First-principles data

Compound  Space group  Case  Method  Result
PbSiSn2  No. 160  -  PET-OMAD-S (machine-learned potential)  G_VRH 14.54 GPa; E_VRH 39.14 GPa; stiffness matrix element C11 63.61 GPa; stiffness matrix element C12 31.60 GPa; stiffness matrix element C13 29.35 GPa; stiffness matrix element C33 74.20 GPa
B3 aluminum phosphide  -  -  PBE  G_VRH 47.12 GPa; E_VRH 118.8 GPa; stiffness matrix element C11 125.7 GPa; stiffness matrix element C12 61.27 GPa; stiffness matrix element C44 60.82 GPa; Poisson's ratio from the Hill-averaged bulk and shear moduli 0.261
NbReP2  Pmm2  -  PET-OMAD-S (machine-learned potential)  G_VRH 94.85 GPa; E_VRH 247.7 GPa; maximum phonon frequency at Γ (simulation cell) 412.8 1/cm
Sc2ZrAs2Se2  No. 47  -  MACE-MPA-0 (machine-learned potential)  G_VRH 46.17 GPa; E_VRH 115.1 GPa; maximum phonon frequency at Γ (simulation cell) 246.1 1/cm; Poisson's ratio from the Hill-averaged bulk and shear moduli 0.247; polycrystalline longitudinal elastic wave velocity v_l 5.176 km/s; S-wave velocity of the polycrystalline material 3.001 km/s
CsKSn2P2  No. 156  1:1 superlattice  PET-OMAD-S (machine-learned potential)  G_VRH 15.44 GPa; E_VRH 39.17 GPa; maximum phonon frequency at Γ (simulation cell) 290.6 1/cm; Poisson's ratio from the Hill-averaged bulk and shear moduli 0.268; polycrystalline longitudinal elastic wave velocity v_l 3.381 km/s; S-wave velocity of the polycrystalline material 1.902 km/s
Be2YNbSiGe  P3m1  1 + 1 superlattice  PET-OMAD-S (machine-learned potential)  G_VRH 111.2 GPa; E_VRH 257.1 GPa; maximum phonon frequency at Γ (simulation cell) 649.4 1/cm